We ran HSE06 ΔSCF on r²SCAN geometries on a Ga atom (with a share of the trapped electrons; neighbours O at 1.97, 1.97 and 1.98 Å; H at 1.88 Å; nearest metal Zn at 2.37 Å; 1.82 Å from the defect) at an O vacancy holding one H (charge -1; as H on metal; the missing O was bonded to 2 Ga and 1 Zn; nearest metals Ga at 1.8 Å, Zn at 2.0 Å, Ga at 2.4 Å, Zn at 2.5 Å and Zn at 3.1 Å) in amorphous indium gallium zinc oxide with an atomic ratio of In:Ga:Zn = 1:3:6 (remark: not checked against measurements; a learned potential made the glass; it may ionize in a larger cell; metals trap two of the electrons, and in HSE06 such forms are almost never as stable as charge +1; without the cell's charged background, about 0.2 eV higher per unit of positive charge) and found that its Ga 2p XPS binding energy shift vs. the mean over Ga atoms in the defect-free film is -0.86 eV.
When an O atom (bonded to 2 In and 2 Zn; 2.89 Å from the defect) at interstitial H (charge -1; as a hydroxyl; nearest metals Zn at 2.4 Å, Zn at 2.5 Å, In at 2.6 Å, In at 2.8 Å and In at 3.0 Å) in amorphous indium gallium zinc oxide with an atomic ratio of In:Ga:Zn = 2:1:1 is calculated with LAK on r²SCAN geometries (remark: such values missed their lab check; a learned potential made the glass; metals trap two of the electrons, and in HSE06 such forms are almost never as stable as charge +1), the NQCC C_Q for ¹⁷O is -2.62 MHz.
We ran r²SCAN with HSE06 band edges on an interstitial Ti atom in cubic calcium fluoride (Δμ_i = 0 for all elements, relative to the elemental phases) (remark: a lower state may be missing; an unsure finite-size correction; not checked against measurements) and found that its energy of defect formation with the Fermi level at the gap centre is -0.20 eV and its most stable charge state with the Fermi level at midgap is 2 e.
When gaseous Co(guan)2 (guan: N,N'-diisopropyl-2-dimethylamidoguanidinato) is calculated with r²SCAN-D4//PBE0-D3(BJ) (remark: a ground state's spin is unsure), the energy of the doublet relative to the quartet is 13.2 kJ/mol.
We ran transition-state theory on optB88-vdW//r²SCAN+rVV10 on the reaction MoO2Cl2 → MoO2Cl* + Cl* on amorphous HfO2 surface bearing 6.7 OH groups per nm² (cell footprint 1.19 nm², gas pressure set to 10 Pa) (remark: r2SCAN+rVV10 missed its lab check on sticking probabilities; a higher saddle may lie on the way; one patch of a glass that a learned potential made; other bonds change too; the saddle may be that of another motion) and found that its log10 of the first-order rate constant for reaction of the adsorbed species, in s⁻¹, at 250 °C is 11.8.
We ran HSE06+D3(BJ)//r²SCAN+rVV10 on Ag_4/β-Si3N4(0001) (bare surface) (unreacted adsorbed state) (remark: the same calculation in r2SCAN+rVV10 missed its lab check; the program warned about an electronic state; the surface is metastable, as it has a lower form) and found that its energy of the heaped or upright form less the flat-lying form is 0.28 eV.
We ran ωB97M-V without VV10//ωB97X-D3(BJ) on gaseous TiCpMe (name: (cyclopentadienyl)(methyl)titanium) and found that its μ_tot is 1.79 D.
When Al substituting for Si in Si2CN4 (silicon carbodiimide nitride) (No. 41) is calculated with HSE06 (remark: a lower state may be missing; a charge may not be stable; a further charge may be stable; not checked against measurements), the upper limit of the stable charge-state range is 1 e.
When the homogeneous gas reaction in which NbF5 and AlH3 swap ligands to yield NbHF4 and AlH2F is calculated with transition-state theory with Eckart tunneling on PBE0-D3(BJ)//ωB97X-D3(BJ) (remark: not checked against measurements; in ωB97M-V at 300 °C it's limited by collisions, so only an upper bound; overstated, as the saddle lies below the reactants), the common logarithm of the high-pressure limiting rate coefficient in cm³ molecule⁻¹ s⁻¹ at 100 °C is -9.4, the common logarithm of the high-pressure limiting rate coefficient in cm³ molecule⁻¹ s⁻¹ at 200 °C is -9.3, the common logarithm of the high-pressure limiting rate coefficient in cm³ molecule⁻¹ s⁻¹ at 300 °C is -9.3 and the common logarithm of the high-pressure limiting rate coefficient in cm³ molecule⁻¹ s⁻¹ at 400 °C is -9.2.
When the CH3CH/Ir(211) adsorption system is calculated with r²SCAN+rVV10//rev-vdW-DF2 (remark: the same calculation in rev-vdW-DF2 missed its lab check), the E_form using CH4 gas and H2 gas as references is 0.56 eV.
When an O atom (bonded to 3 In; 3.00 Å from the defect) at interstitial H (charge -1; as H on metal; nearest metals In at 1.8 Å, Zn at 2.7 Å, Zn at 2.7 Å, Ga at 2.9 Å and Ga at 3.3 Å) in amorphous InGaZnO4 with a low mass density of 5.24 g cm⁻³ is calculated with r²SCAN (remark: such values missed their lab check; a learned potential made the glass; usually not the lowest form at this charge), the NQCC C_Q for ¹⁷O is 6.58 MHz and the quadrupolar asymmetry parameter η_Q is 0.34.
We ran HSE06 ΔSCF on r²SCAN+rVV10 geometries on an O atom (in C2H7OSi; bonded to H and Si; accepting an H bond from O) of the adsorbed product of the step O-SiMe2(NMe2)* + H2O → O-SiMe2(OH)* + HNMe2 (earlier: SiMe2(NMe2)2 binds at O-H and loses NMe2 as HNMe2) on amorphous SiO2 bearing 4.1 OH groups per square nanometer (adsorbate coverage of 0.69 per nm²) (remark: not checked against measurements; one small patch, and a learned potential made the glass; the surface is metastable, as it has a lower form; the product may have lower forms) and found that its shift in O 1s core ionisation energy relative to oxygen attached to 2 H in H2O gas is -1.32 eV.
When the reaction Si-H* + SiHCl3 → Si-SiHCl2* + HCl (ligand exchange on a hydrogen-ended surface) on dimerized Si(100)-(2×1), θ(H) = 1 ML, one H on every dimer atom (surface supercell of 1.18 nm²) is calculated with transition-state theory on rev-vdW-DF2//r²SCAN+rVV10 (remark: not checked against measurements), the common logarithm of the rate constant in s⁻¹ for the adsorbed reactant to cross the barrier at 300 °C is -2.6 and the common logarithm of the rate constant in s⁻¹ for the adsorbed reactant to cross the barrier at 400 °C is -0.3.
When an In atom (neighbours O at 2.05, 2.13, 2.18, 2.19 and 2.19 Å; nearest metal In at 3.03 Å; 2.13 Å from the defect) at an O vacancy (charge +1; the missing O was bonded to 3 In; nearest metals In at 2.0 Å, In at 2.1 Å, In at 2.9 Å, In at 3.2 Å and In at 3.7 Å) in amorphous oxide of In and Zn in the atomic ratio 2:1 is calculated with HSE06 on r²SCAN geometries (remark: not checked against measurements; a learned potential made the glass; it may ionize in a larger cell; this method's Ga and In couplings were 30 to 70% too small in two measured radicals; the isotropic part lacks core polarization; this form is never the stable one in HSE06), the isotropic hyperfine interaction with the indium-115 nucleus is 383 MHz, the smallest-magnitude principal value of the ¹¹⁵In hyperfine tensor is 375 MHz, the ¹¹⁵In hyperfine interaction along the principal axis of second-strongest coupling is 376 MHz and the largest-magnitude principal value of the ¹¹⁵In hyperfine tensor is 397 MHz.
When an ordered monolayer of the alkyne C20H38 (R-C≡CH → RCC* + ½ H2, R = octadecyl) on bare Au(111) (3.92 molecules per nm², 2 per cell) is calculated with rev-vdW-DF2 (remark: this kind of calculation missed its lab check; such changes were mostly too negative; without the herringbone reconstruction), the coating-induced work function change is -1.92 eV.
When an interstitial F atom in RuSi (ruthenium monosilicide) (No. 221) (ground-state site, F neighbors: 1 Si, host Si off-lattice, F source: HF, by-product: H2) is calculated with PBEsol on rescaled r²SCAN geometries (remark: not checked against measurements), the solution energy without ZPE correction is 5.43 eV and the solution energy with zero-point vibrational energy (ZPVE) evaluated at the r2SCAN level is 5.40 eV.